{"compound": "O3PaTl", "space_group": "No. 221", "method": "r2SCAN", "theoretical smallest valence-to-conduction band separation at the same k-point [eV]": 3.31}
{"compound": "strontium samarium oxide (SrSm2O4)", "space_group": "No. 227", "method": "HSE06", "remark": "4f levels left out", "theoretical smallest valence-to-conduction band separation at the same k-point [eV]": 5.19, "bandgap calculated with spin–orbit coupling (SOC) [eV]": 5.06}
{"compound": "BaF5Ga", "space_group": "No. 19", "method": "HSE06", "theoretical smallest valence-to-conduction band separation at the same k-point [eV]": 8.49, "bandgap calculated with spin–orbit coupling (SOC) [eV]": 8.47}
{"compound": "copper barium tin selenide (BaCu2SnSe4)", "space_group": "No. 40", "method": "HSE06", "theoretical smallest valence-to-conduction band separation at the same k-point [eV]": 1.63, "bandgap calculated with spin–orbit coupling (SOC) [eV]": 1.57, "mass density [g cm⁻³]": 5.39, "energy above the lowest-energy combination of other phases [meV atom⁻¹]": -28, "experiment": "band gap 1.72 eV (orthorhombic), density 5.501 g/cm³ (orthorhombic, X-ray density)"}